Computed values

formula, symmetry, system, theory, computed band gap [eV]
Rb3CdF5, P4/mmm, start: r²SCAN, GW (G0W0@r2SCAN), 7.57
Li4PbSb2, R-3m, -, DFT-r2SCAN, 0.92